Calculated properties

With HSE06 + SOC, we obtain for electrons in the conduction band of trigonal Ca3Cu2Zn2P4 (P-3m1) a thermopower at 900 K for a doping level of 1e+18 cm⁻³ of 73 μV K⁻¹, a thermopower at 900 K for a doping level of 1e+19 cm⁻³ of -407 μV K⁻¹, a thermopower at 900 K for a doping level of 1e+20 cm⁻³ of -328 μV K⁻¹ and a thermopower at 900 K for a doping level of 1e+21 cm⁻³ of -156 μV K⁻¹.